Calculated properties

## Zr-Ir-Pd compound ZrIr2Pd2 [No. 65]
r²SCAN results
E_form: -0.7 eV per atom

## potassium titanium molybdenum sulfide (KTi2Mo7S18) [No. 187]
r²SCAN results
E_form: -1.1 eV per atom

## MoB [Pnma]
r²SCAN results
E_form: -0.5 eV per atom
measured: MoB (phase not stated): formation enthalpy -21 kcal/mol (298 K)

## Mn4Po3Se [No. 121]
r²SCAN results
E_form: -0.5 eV per atom

## NiSrSi4O10 [No. 130], NM calculation
r2SCAN+U results
E_form: -2.9 eV per atom

## Ca2Mg2SeS3 [P2/c]
r²SCAN results
E_form: -2.0 eV per atom

## lanthanum arsenate [No. 141]
r²SCAN results
E_form: -2.6 eV per atom
measured: LaAsO4 (P21/c): formation enthalpy -1556.9 kJ/mol, or -2.6894 eV/atom (298 K)

## CsRbSe2 [P-62m]
r2SCAN+rVV10 results
E_form: -1.1 eV per atom